formula	symmetry	system	observed	functional	remark	result
ordered Ge0.9Si0.1	R3m	biaxially strained by +3% in the (10-10) plane	-	GGA-PBE	-	lattice constant a 4.039 Å; lattice constant c 51.01 Å; density 4.616 g/cm³; mean distance to the nearest neighbour 2.490 Å; shortest distance from Ge to its first shell of neighbours 2.468 Å; longest distance from Ge to its first shell of neighbours 2.557 Å
Ga4P2AsSb	I-4	+0.8% biaxial strain in the (110) plane	-	GFN1-xTB (tight binding)	-	volume 24.5 Å³/atom
Zr-Fe compound Zr2Fe	I4/mcm	+1.5% uniaxial deformation along [100]	-	DFT-LDA	-	density of states within about 0.2 eV of the Fermi level 1.021 states/eV per atom; energy relative to the unstrained cell 0.848 meV/atom; uniaxial stress, positive in tension 0.939 GPa
Pb3STe2	I4/mmm	I4/mmm ordering	-	PBEsol0	-	calculated band gap 1.20 eV
Al7PAs6	Imm2	biaxially strained by +1% in the (001) plane	-	r2SCAN meta-GGA	doubtful: it includes the strain energy of another functional's geometry	energy relative to the unstrained cell 4.564 meV/atom
InGa3Sb4	P-43m	-	-	GGA-PBE	-	volume 31.5 Å³/atom
ScTaInC (scandium tantalum indium carbide)	P3m1	P3m1 ordered phase, 17% dissimilar pairs	-	GGA-PBEsol	-	volume 16.4 Å³/atom
CaMnSSe	Cm	+1.6% uniaxial strain along [100], other dimensions held	-	AM05	-	largest spin moment on one atom 4.258 μB
ThAu2Al2	P4/nmm	+1.5% biaxial strain in the (110) plane, other dimensions held	-	r2SCAN meta-GGA	-	mean distance to the nearest neighbour 2.724 Å; shortest distance from Th to its first shell of neighbours 3.340 Å; longest distance from Th to its first shell of neighbours 3.482 Å
Nb3SnS8 (niobium tin sulfide)	R3m	-	-	TPSS	doubtful: it includes the strain energy of another functional's geometry	formation energy -0.69 eV/atom
rock-salt SnSe	Fm-3m	biaxially strained by +1.6% in the (001) plane	-	SevenNet-l3i5 (machine-learned potential)	-	energy relative to the unstrained cell 5.116 meV/atom; mean in-plane stress, positive in tension 1.773 GPa
CoNi2Ge6	I4/mmm	-	-	SevenNet-0 (machine-learned potential)	-	bulk modulus 104 GPa
ordered MgSi0.5Ge0.5O3	Cm	+3.38% shear deformation between [010] and [100]	-	DFT-LDA	-	electron effective mass 0.37 m_e
InSi2SbO8	I-4m2	-	-	vdW-DF-C09	-	hole mass (harmonic mean over directions) 2.724 m_e
GeTaCSn	P3m1	-	-	SevenNet-l3i5 (machine-learned potential)	-	lowest optical phonon at the zone centre (negative if imaginary) 55.05 cm⁻¹
Mg2AgCd	Fm-3m	-	-	PET-MAD-S 1.6 (machine-learned potential)	-	volume 19.1 Å³/atom
tetragonal TiBaO3	-	biaxially strained by +0.5% in the (001) plane	-	GGA-PBEsol	-	energy relative to the unstrained cell 0.543 meV/atom; mean in-plane stress, positive in tension 1.452 GPa
CuSn2Zn3O6 (copper tin zinc oxide)	Pmm2	at 6 GPa	-	vdW-DF	-	density of states within about 0.4 eV of the Fermi level 0.177 states/eV per atom
ZrCl4 (zirconium chloride)	P2/c	-	-	DFT-LDA	-	calculated smallest direct gap 3.472 eV
Fe	Fm-3m	-	Fe (Im-3m): bulk modulus 170 GPa (isothermal)	PET-OMat-S (machine-learned potential)	-	bulk modulus 109 GPa
Co-Al compound CoAl	R-3m	+1.5% uniaxial deformation along [11-20]	-	SevenNet-0 (machine-learned potential)	-	volume 12.8 Å³/atom
BiSb (bismuth antimonide)	Fm-3m	-	-	PET-MAD-S 1.6 (machine-learned potential)	-	energy relative to the R3m structure 63.29 meV/atom
LuAlN2 (lutetium aluminum nitride)	P4/mmm	-	-	GGA-PBE	-	volume 11.3 Å³/atom
HfTi2CN2	I4/mmm	-3% uniaxial deformation along [001]	-	MACE-MPA-0 (machine-learned potential)	-	volume 10.4 Å³/atom